Formula; Space group; Case; Theory; Remark; Result; experiment
Co2SeS3; Pm; -; DFT (r2SCAN); -; average volume per atom 15.2 Å^3/atom; -
K3Sc3Zr2O10; Cmcm; -; r2SCAN+rVV10; -; bulk modulus K 82 GPa; -
Ti2ON2; C2/c; -; hybrid DFT (HSE06); -; total magnetic moment per atom 0.00 μB/atom; -
Ba6PbSn2; P-62m; -; hybrid DFT (HSE06); -; calculated E_gap 0.00 eV; -
Co5S4Br2; P-3m1; -; r2SCAN+rVV10; -; total magnetic moment per atom 0.00 μB/atom; -
Mn3ScCr2O9; P63cm; -; DFT (r2SCAN); -; total magnetic moment per atom 0.67 μB/atom; -
Ca3Ni2Cu2Si4; Immm; -; DFT (r2SCAN); -; bulk modulus K 89 GPa; -
GaCr2TaO8; Cmmm; -; DFT (r2SCAN); -; average volume per atom 10.2 Å^3/atom; -
TlAuS2; P4/mbm; -; DFT (r2SCAN); -; total magnetic moment per atom 0.00 μB/atom; -
PuNbO4; C2/c; -; DFT (r2SCAN); -; "maximum local magnetic moment 4.41 Bohr magnetons; saturation magnetisation μ_0M_s 0.00 T; energy change from FM to the most stable non-FM ordering -2 meV per magnetic atom"; -
RaSrI4; P21; -; HSEsol; -; total magnetic moment per atom 0.00 μB/atom; -
Ca3Pr6Cu2Bi9; P-3; -; DFT-PBE; 4f levels left out; calculated E_gap 0.00 eV; -
Y2SiI2; P-3m1; -; r2SCAN+rVV10; -; total magnetic moment per atom 0.00 μB/atom; -
HfNi5; F-43m; -; DFT (r2SCAN); -; average volume per atom 12.0 Å^3/atom; -
shandite-type Ni3Tl2S2; -; -; r2SCAN+rVV10; the magnetic order is undecided; "maximum local magnetic moment 0.13 Bohr magnetons; saturation magnetisation μ_0M_s 0.04 T; absolute spin polarisation at the Fermi level 5 %; energy change from FM to the most stable non-FM ordering 1 meV per magnetic atom"; -
half-Heusler ZrNiPb; -; -; DFT-PBE; -; formation energy per atom -0.40 eV atom⁻¹; -
V4FeB2P; I4/mcm; -; DFT (r2SCAN); -; total magnetic moment per atom 0.00 μB/atom; -
KMnO2; Pmc21; -; r2SCAN+U+rVV10; -; "maximum local magnetic moment 3.32 Bohr magnetons; saturation magnetisation μ_0M_s 0.00 T; energy change from FM to the most stable non-FM ordering -49 meV per magnetic atom"; -
Re2Os2N; P63/mmc; -; DFT (r2SCAN); -; "modulus of rigidity (G) 236 GPa; E-modulus 595 GPa"; -
Cs2SiTe3; C2/m; -; DFT-PBE; -; average volume per atom 50.3 Å^3/atom; -
Co5Ru3P4; Pm; -; DFT (r2SCAN); -; "maximum local magnetic moment 1.50 Bohr magnetons; saturation magnetisation μ_0M_s 0.50 T; absolute spin polarisation at the Fermi level 38 %; energy change from FM to the most stable non-FM ordering 17.4 meV per magnetic atom"; -
NbBe2; Fd-3m; -; DFT-PBE; -; formation energy per atom -0.19 eV atom⁻¹; formation enthalpy -0.211 eV/atom (298 K)
Li3CuMn2S4; P-42m; -; DFT-PBE; -; calculated E_gap 1.82 eV; -
TaRhGe; F-43m; -; DFT (r2SCAN); -; formation energy per atom -0.62 eV atom⁻¹; -
rutile TiO2; P42/mnm; no spin; DFT-PBE; -; formation energy per atom -3.02 eV atom⁻¹; TiO2 (rutile, P42/mnm): formation enthalpy -218 kcal/mol (298 K)
Ba2Ge; P-62m; -; r2SCAN+rVV10; -; "density ρ 5.09 g cm⁻³; cohesive energy 3.46 eV atom⁻¹; density of states at the Fermi energy 0.02 per eV per atom"; -
BaIr6P2; P4/mmm; -; DFT (r2SCAN); -; average volume per atom 17.3 Å^3/atom; -
Zn2Be5Se2I10; P1; -; DFT (r2SCAN); -; total magnetic moment per atom 0.00 μB/atom; -
CaMgU2O8; C2/m; -; DFT (r2SCAN); -; average volume per atom 13.6 Å^3/atom; -
MnTi5Sb2O16; Pmmm; -; r2SCAN+U; -; average volume per atom 10.9 Å^3/atom; -
LiMgAs; F-43m; -; hybrid DFT (HSE06); -; formation energy per atom -0.85 eV atom⁻¹; -
Li4VO4Cl; P21; -; DFT (r2SCAN); -; total magnetic moment per atom 0.00 μB/atom; -